Computed values

Q: What does r2SCAN meta-GGA give for Ir-193 Moessbauer spectrometry of Y2Fe2Rh2IrB4 (No. 69)?
A: The iridium isomer shift referenced to metallic iridium is 0.97 mm/s.

Task: estimate the r2SCAN meta-GGA result for Ir-193 Moessbauer spectrometry of intermetallic Mn2Rh9Ir (No. 123).
Answer: iridium isomer shift referenced to metallic iridium 0.76 mm/s

Task: estimate the r2SCAN meta-GGA result for Ir-193 Moessbauer spectrometry of lithium iridium germanide (LiIrGe) (No. 129).
Answer: iridium isomer shift referenced to metallic iridium -0.34 mm/s

Task: estimate the r2SCAN+rVV10 result for the 193Ir Mössbauer spectrum of IrHCl4 (C2/c).
Answer: iridium isomer shift referenced to metallic iridium -1.78 mm/s

Task: estimate the r2SCAN meta-GGA result for Ir-193 Moessbauer spectrometry of titanium iridium nitride (Ti4Ir2N) (No. 227).
Answer: iridium isomer shift referenced to metallic iridium 1.99 mm/s

Q: What does r2SCAN meta-GGA give for Ir-193 Moessbauer spectrometry of intermetallic NiIr (No. 12)?
A: The iridium isomer shift referenced to metallic iridium is 0.74 mm/s.

Q: What does r2SCAN meta-GGA give for Ir-193 Moessbauer spectrometry of intermetallic CaIrZn3 (No. 63)?
A: The iridium isomer shift referenced to metallic iridium is 0.00 mm/s.

Task: estimate the r2SCAN meta-GGA result for Ir-193 Moessbauer spectrometry of intermetallic LaTiIr2Al (No. 119).
Answer: iridium isomer shift referenced to metallic iridium 2.21 mm/s

Q: What does r2SCAN meta-GGA give for Ir-193 Moessbauer spectrometry of intermetallic Ir2CuZn3 (No. 65)?
A: The iridium isomer shift referenced to metallic iridium is -1.21 mm/s.

Q: What does r2SCAN meta-GGA give for the 193Ir Mössbauer spectrum of Mg6Ir (Cmcm)?
A: The iridium isomer shift referenced to metallic iridium is 0.55 mm/s.

Task: estimate the r2SCAN meta-GGA result for Ir-193 Moessbauer spectrometry of intermetallic La8RhIrPt2 (No. 10).
Answer: iridium isomer shift referenced to metallic iridium 3.55 mm/s

Q: What does r2SCAN meta-GGA give for the 193Ir Mössbauer spectrum of Fe3Ni4Ir (C2/m)?
A: The iridium isomer shift referenced to metallic iridium is 0.82 mm/s.

Task: estimate the r2SCAN meta-GGA result for Ir-193 Moessbauer spectrometry of strontium iridium indium carbide (Sr2IrInC) (No. 123).
Answer: iridium isomer shift referenced to metallic iridium 1.30 mm/s

Q: What does r2SCAN meta-GGA give for Ir-193 Moessbauer spectrometry of intermetallic LaIrZnAl (No. 160)?
A: The iridium isomer shift referenced to metallic iridium is 1.23 mm/s.

Task: estimate the r2SCAN meta-GGA result for Ir-193 Moessbauer spectrometry of silver palladium iridium fluoride (AgPdIrF6) (No. 102).
Answer: iridium isomer shift referenced to metallic iridium -2.98 mm/s

Q: What does r2SCAN meta-GGA give for Ir-193 Moessbauer spectrometry of intermetallic VIr2Zn (No. 123)?
A: The iridium isomer shift referenced to metallic iridium is 0.53 mm/s.